When magnesite (CMgO3) is calculated with HSE, the computed smallest direct gap is 7.68 eV.